Formula	Space group	Functional	Atomic volume [A^3/atom]
Ta2CN	No. 123	r2SCAN	10.9
Ti4VAl2CN2	R3m	r2SCAN	12.2
Ni4Hf3Ge4	No. 71	r2SCAN	14.7
BiSr4O6	No. 167	r2SCAN	16.5
IrNiZr	No. 194	r2SCAN	15.0
Pb5Zr5O14	P1	r²SCAN+U+rVV10	15.2
Mo3Zn2Rb2O12	No. 14	r²SCAN+U	16.9
SnNiPt2	No. 139	r2SCAN	15.2